A neutral Y vacancy (4-fold site) in Y4RuIr (space group C2/c) (24-atom cell) was studied in LDA, where its near-Fermi-level density of states (DOS, window half-width ≈ 0.4 eV) equals 0.760 states/eV per atom.

the Mo4V(100) surface (space group C2/m, #12) (6.3 Å thick) was studied in HISS (remark: doubtful: it includes the strain energy of another functional's geometry), where its surface energy per unit area equals 3.54 J/m².

A neutral Na vacancy (site 2 of 2) in Na2InBiI6 (space group R3) (40-atom cell, from the pure elements) was studied in LDA (remark: doubtful: it includes the strain energy of another functional's geometry), where its formation energy E_f equals 2.72 eV.

Within HSE06, the (100) surface of SrIn2I4 (space group C2/m) (18.2 Å film) is found to have a calculated direct band gap of 3.235 eV.

Within r2SCAN, Sc3SiN (space group P4/mbm, #127) is found to have a lattice constant a of 6.085 angstrom, a c lattice constant of 4.399 angstrom, a density ρ of 3.608 g cm⁻³, a mean nearest-neighbor separation of 2.316 angstrom and a minimum distance between any two atoms of 2.184 angstrom.

the Pd4TaMg3(110) surface (space group P4/mmm, #123) (8.3 Å thick) was studied in HSE12s, where its calculated E_gap equals 0.00 eV.

the sodium carbide(010) surface (space group Immm, #71) (8.1 Å thick) was studied in PBEsol, where its electron affinity (EA) equals 2.06 eV.

Nb substituting for Mo (NbMo) in WMoS2Te2 (space group P-6m2, #187) (1 of 4 replaced) was studied in rev-vdW-DF2, where its lattice constant a equals 3.324 angstrom, its c lattice constant equals 13.42 angstrom, its average distance from the dopant site to its 6 nearest neighbors equals 2.751 angstrom and its atomic volume change ΔΩ/Ω0 equals 0.199 %.